According to PBEsol, diffusion of the pair of substitutional Si and a vacancy on Al sites along the (211) twin boundary in θ-CuAl2 (remark: not checked against measurements) has a segregation energy of the defect from the CuAl2 lattice interior (negative = trapped at the boundary) of -0.59 eV.